First-principles data

| compound | symmetry | theory | result |
|---|---|---|---|
| SrBiO2I | Cmcm | Boltzmann equation in r²SCAN+rVV10 | wave-like tunneling fraction of the lattice thermal conductivity at room temperature from the Boltzmann transport equation with r2SCAN 2.97 %; ratio of maximum to minimum directional lattice thermal conductivity at room temperature from the Boltzmann transport equation with the r2SCAN functional 4.40; lattice contribution to the thermal conductivity along the least conducting axis at room temperature, calculated by solving the BTE with the r²SCAN functional 1.39 W/(m K); average relative linewidth ⟨Γ/ω⟩ at room temperature from the r2SCAN phonon Boltzmann equation 1.87 %; isotropic average of the lattice thermal conductivity tensor at room temperature (Boltzmann transport, r2SCAN meta-GGA) 3.85 W/(m K) |
| CuGa2AsSe2 | I-4m2, tetragonal | Boltzmann equation in r²SCAN | wave-like tunneling fraction of the lattice thermal conductivity at room temperature from the Boltzmann transport equation with r2SCAN 1.12 %; ratio of maximum to minimum directional lattice thermal conductivity at room temperature from the Boltzmann transport equation with the r2SCAN functional 1.51; lattice contribution to the thermal conductivity along the least conducting axis at room temperature, calculated by solving the BTE with the r²SCAN functional 7.16 W/(m K); average relative linewidth ⟨Γ/ω⟩ at room temperature from the r2SCAN phonon Boltzmann equation 1.47 %; avg. lattice thermal conductivity (LTC) at room temperature with the r2SCAN meta-GGA 9.58 W/(m K) |
| pyrite-type ZnSe2 | - | Boltzmann equation in r²SCAN | wave-like tunneling fraction of the lattice thermal conductivity at room temperature from the Boltzmann transport equation with r2SCAN 21.40 %; ratio of maximum to minimum directional lattice thermal conductivity at room temperature from the Boltzmann transport equation with the r2SCAN functional 1.00; lattice contribution to the thermal conductivity along the least conducting axis at room temperature, calculated by solving the BTE with the r²SCAN functional 1.43 W/(m K); average relative linewidth ⟨Γ/ω⟩ at room temperature from the r2SCAN phonon Boltzmann equation 5.68 %; isotropic average of the lattice thermal conductivity tensor at room temperature (Boltzmann transport, r2SCAN meta-GGA) 1.43 W/(m K); isotropically averaged lattice contribution to the thermal conductivity for a crystallite size of 20 nm at room temperature (DFT, r2SCAN) 0.901 W/(m K) |
| TiMoN2 | Pmmn, orthorhombic | Boltzmann equation in r²SCAN | wave-like tunneling fraction of the lattice thermal conductivity at room temperature from the Boltzmann transport equation with r2SCAN 0.00 %; average relative linewidth ⟨Γ/ω⟩ at room temperature from the r2SCAN phonon Boltzmann equation 0.30 % |